Computed values

Zn substituting for Ru at the Σ3 (112)[1-10] symmetric tilt grain boundary in CsCl-type RuAl, solute coverage 1.15 atoms/nm² by r2SCAN (remark: not checked against measurements) -> minimum E_seg with respect to an equivalent bulk RuAl site (negative if bound) -0.32 eV